## pristine Ru(0001) compared to a-SiO2 with a surface OH density of 4.1 per nm², initial uptake of bis(ethylcyclopentadienyl)ruthenium after the inhibitor 2,2,6,6-tetramethyl-3,5-heptanedione (enol) (100 Pa; a layer with a one-molecule gap in each cell wherever it stays), p_precursor = 10 Pa
transition-state theory on r²SCAN+rVV10 (no better than guessing on published processes) results
remark: this method missed its lab check on sticking probabilities; first steps on ideal surfaces, not a film's selectivity; one patch of a glass that a learned potential made; the limits are for a further step that takes 1 s or no time; the slab has a lower form; this approach missed its lab check on selectivity; uptake on Ru(0001) is rough; uptake on SiO2 may be too low
lower limit of log10 r_uptake(Ru(0001)) − log10 r_uptake(SiO2) at 250 °C: 11.1
lower limit of log10 r_uptake(Ru(0001)) − log10 r_uptake(SiO2) at 350 °C: 9.9
upper limit of the common logarithm of the uptake rate on Ru(0001) divided by that on SiO2, 250 °C: 15.6
upper limit of the common logarithm of the uptake rate on Ru(0001) divided by that on SiO2, 350 °C: 15.8